Computed values

[r²SCAN] CdSi7P2 (I-4m2), carriers: holes, per-atom: 0.1: superconducting temperature with 0.1 holes per atom in r2SCAN = 0.0 K, superconducting temperature by anisotropic theory with 0.1 holes per atom in r2SCAN = 0.0 K, electron-phonon coupling λ with 0.1 holes per atom in r2SCAN = 0.14, logarithmic mean energy of the phonons that couple with 0.1 holes per atom in r2SCAN = 20.8 meV
[r²SCAN+rVV10] trifluoramine(01-15) slab (R3m): surface energy = 0.1 J/m2
[r²SCAN+rVV10] wurtzite gallium(III) antimonide: shear modulus = 35 GPa, Young's modulus = 86 GPa; vs expt.: GaSb (F-43m): Young's modulus = 85 GPa (polycrystal, 298 K); GaSb (phase not stated): shear modulus = 34.2 GPa (isotropic average)
[r²SCAN] lithium platinate (Fddd), temperature: 300: lattice thermal conductivity along c at 300 K by the Boltzmann equation in r2SCAN = 4.17 W/(m K)